First-principles data

rhombohedral CuAsS (R-3m, no. 166) was studied in r²SCAN+rVV10, where its plasma frequency equals 3.90 eV, its rms Fermi velocity equals 4.08 ×10⁵ m/s, its resistivity times mean free path equals 14.0 ×10⁻¹⁶ Ω m², its lowest plasma frequency equals 3.02 eV, its highest plasma frequency equals 4.27 eV and its resistivity times mean free path along best axis equals 11.6 ×10⁻¹⁶ Ω m². Within r2SCAN meta-GGA, hexagonal Sc10Sn3Bi3 (P-62m, no. 189) is found to have a plasma frequency of 1.55 eV, a rms Fermi velocity of 1.93 ×10⁵ m/s, a resistivity times mean free path of 44.4 ×10⁻¹⁶ Ω m², a lowest plasma frequency of 1.21 eV, a highest plasma frequency of 2.06 eV and a resistivity times mean free path along best axis of 26.1 ×10⁻¹⁶ Ω m². Within r2SCAN meta-GGA, ZrNb2Sb (Cmcm) is found to have a plasma frequency of 3.31 eV, a rms Fermi velocity of 3.75 ×10⁵ m/s, a resistivity times mean free path of 18.7 ×10⁻¹⁶ Ω m², a lowest plasma frequency of 1.80 eV, a highest plasma frequency of 3.92 eV and a resistivity times mean free path along best axis of 12.8 ×10⁻¹⁶ Ω m². Within r2SCAN meta-GGA, tetragonal CaCo4Sn2Ge4 (I-42m, no. 121) is found to have a plasma frequency of 2.50 eV, a rms Fermi velocity of 3.16 ×10⁵ m/s, a resistivity times mean free path of 26.8 ×10⁻¹⁶ Ω m², a lowest plasma frequency of 1.82 eV, a highest plasma frequency of 2.78 eV and a resistivity times mean free path along best axis of 22.4 ×10⁻¹⁶ Ω m².